Within r2SCAN, the Fe_i^0 defect in FeSb4 in C222_1 (30-atom cell, Fe-rich growth conditions) is found to have a formation energy E_f of 1.98 eV. The (100) facet of AgNiO2 in C2/m (slab thickness = 10.4 Å) was studied in r2SCAN (remark: doubtful: the cells may be in different spin or electronic states, so their differences needn't come from the stated change), where its surface energy equals -0.04 J/m2.